DFT results

## a-InGaZnO (In:Ga:Zn = 2:1:1) with one O atom replaced by F, at an O site originally bonded to Zn at 1.99 Å, Zn at 2.02 Å, In at 2.15 Å, In at 2.17 Å, Fermi level at the conduction band minimum, against ½F2 and ½O2
HISS results
remark: a learned potential made the glass; not checked against measurements; one site in one model; includes a lasting rearrangement of the glass
formation energy in charge state -1: -0.48 eV

## thermal (plasma-free) ALD of Mo on the (111) face of molybdenum with each Mo((CH3)3CN)2(N(CH3)2)2 dose followed by a dose of H2O, doses: 10 Pa for 2 s then 100 Pa for 10 s, with 5 s purges
a mean-field microkinetic model on rev-vdW-DF2 (worse than guessing on published processes) results
remark: this model missed its lab check; the model has no sink for the precursor's carbon, so any that stays limits growth; saturation is unsure, as dense layers rebuild the surface; self-limited growth, with solid MoO2 favoured; not yet steady
net per-cycle Mo growth at 300 °C: 0.60 atoms/nm²

## Si–O bond cleavage in SiF3-OSi(OH)3 (a cluster model of SiO2) by H3PO4 in aqueous solution, 3 further explicit waters, etchant at 1 mol/L, associative path
ωB97M-V/C-PCM//B3LYP-D4 results
remark: this method missed its lab check; in ωB97M-V/SMD it lies below a neighboring minimum, so is no barrier from that side
Gibbs free energy change at 25 °C from the isolated reactants to the third transition state (transfer of hydrogen): 17.9 kJ/mol

## ZrCp(NMe2)3 adsorbed on amorphous InGaZnO4 with 6.9 OH per nm², coverage 0.86 per nm², intact
r2SCAN+rVV10 results
remark: not checked against measurements; one small patch, and a learned potential made the glass; the surface is metastable, as it has a lower form; at best metastable, as a reacted form is lower in r2SCAN+rVV10
adsorption energy, negative when adsorption is favourable: -1.71 eV

## amorphous ternary oxide containing gallium and zinc in a mole ratio of 1 to 1, O atom (bonded to 2 Ga and 1 Zn; 2.99 Å from the defect) at an O vacancy (charge 0; the missing O was bonded to 2 Ga and 1 Zn; nearest metals Zn at 1.6 Å, Ga at 1.6 Å, Ga at 2.7 Å, Zn at 3.7 Å and Ga at 3.7 Å)
r2SCAN results
remark: such values missed their lab check; a learned potential made the glass
¹⁷O quadrupole coupling constant (C_Q): 5.95 MHz
asymmetry ηQ of the quadrupole coupling tensor: 0.58

## reaction cyclo[C(C(C)(CH2))CHCHC(CO)CHCH]* → cyclo[C(CC)CHCHC(CO)CHCH]* + CH2* on Ru(10-11)
rev-vdW-DF2 results
remark: this method missed its lab check
intrinsic activation energy of the surface step, from the adsorbed reactant: 0.99 eV

## the aqueous cleavage of the Si-O bond of Si(OSiH3)3-OH (a cluster model of SiO2) by HF with H3O⁺, 3 further explicit waters, etchant at 1 mol/L, its parts already together, associative path
DLPNO-CCSD(T)/CBS//B3LYP-D4 plus ωB97M-V/SMD solvation results
remark: this method missed its lab check; the change with temperature is unreliable
decadic logarithm of the Eyring–Polanyi rate per bond in s⁻¹ at 80 °C with the pre-formed etchant complex at 1 mol dm⁻³: -1.1

## isolated slab with 4 metal-atom layers built from bulk ferroelectric Pca21 Hf0.5Zr0.5O2 in the (101) orientation, polar axis c, Hf and Zr in alternate planes, 1×2 cell, with 1 × (O²⁻ added on the positive face and O²⁻ taken off on the negative face) per 74 Å² cell
r2SCAN+rVV10 results
remark: not checked against measurements; it may have no barrier to the lower form; only metastable
E_surf (mean of both faces): 2.04 J/m^2
energy above the bulk monoclinic (P21/c) polymorph: 1209.7 meV per cation
ΔE per added surface charge pair vs. the bare slab (ΔE < 0 is favorable): -0.313 eV
relative energy (vs. this slab's lowest-energy structure found): 27 meV per cation
vacuum-level shift on going from the negatively to the positively polarised face: 0.17 eV
change in ionization potential relative to the bare film (from the bulk VBM, averaged over both surfaces): 0.24 eV

## Σ57 (445)[1-10] symmetric tilt grain boundary in fcc Rh
r2SCAN results
remark: not checked against measurements
work of decohesion to relaxed, pristine free surfaces: 3.68 J/m^2
W_sep (perfect crystal, cleaved on the boundary planes): 4.81 J/m^2

## isolated neutral P–S diatomic system, lowest electronic state found, classical scattering by the repulsive part of the potential, P striking S at rest, by laboratory energy
scalar-relativistic r2SCAN results
remark: not checked against measurements
Sn at 197 eV: 307 eV Å²
Sn at 590 eV: 495 eV Å²
Sn at 1966 eV: 736 eV Å²
Sn at 5898 eV: 921 eV Å²

## OH-covered a-SiO2 with 4.1 OH nm⁻², reaction O-H* + O-GaMe2* → (O)2GaMe* + CH4 (later ligand exchange; following O-H* + GaMe3 → O-GaMe2* + CH4; the grafted Ga is bonded to one O and one OH of the surface), 1.45 nm² cell
r2SCAN+rVV10 results
remark: one patch of a glass that a learned potential made
ZPE contribution to the activation energy: -0.13 eV
difference in zero-point energy between the separated products and the reactant state (products minus reactant): -0.04 eV

## PhSH adsorbed on diamond(100)-(2×1), with one H on each dimer atom, coverage 0.99 per nm², intact
HSE06-D3//r2SCAN+rVV10 results
remark: not checked against measurements
adsorption energy, negative when adsorption is favourable: -0.56 eV